Crystal  Space group  Case  Method  Mean lattice parameter ⟨a⟩ (host-cell basis) [Å]
Ge (germanium)  Fd-3m  ordered substitutional alloy with Si occupying 1/16 of the Ge sites, modeled as electrically neutral Ge15Si in a F-43m cell  PBEsol  5.655
Cu (copper)  Fm-3m  ordered substitutional alloy with Sc occupying 1/16 of the Cu sites, neutral Cu15Sc cell, space group Im-3m  PBEsol  3.621
TiN (titanium(III) nitride)  Fm-3m  ordered substitutional alloy with Fe occupying 1/8 of the Ti sites, neutral Ti7FeN8 cell of symmetry Fm-3m  PBEsol  4.201